Calculated properties

With B2GP-PLYP-D3(BJ)//ωB97X-D3(BJ), we obtain for the IrH2Cl + Cl⁺ + 2e⁻ channel in the electron ionization of gas-phase IrH2Cl2 (remark: not checked against measurements) a 0 K thermochemical limit for the reaction of 16.29 eV.

Calculations on P21/c-phase Hf0.5Zr0.5O2 with 6.25% of cation sites Al, 6.25% of cation sites Gd and 3.12% of O sites vacant to compensate charge (stress-free, one quasi-random Hf14Zr14Al2Gd2O62 cell) with r²SCAN+rVV10 (remark: not checked against measurements; a more distorted form of the stress-free monoclinic phase is lower; 4f levels left out) yield a theoretical VBM–CBM gap (counting any defect levels) of 4.25 eV.